First-principles data

[TPSS] trigonal ordered Cs0.5K0.5RbZrF6 [No. 156] (remark: doubtful: it includes the strain energy of another functional's geometry): enthalpy of mixing ΔH_mix from the P-3m1 end members CsRbZrF6 and KRbZrF6 = 0.955 meV per atom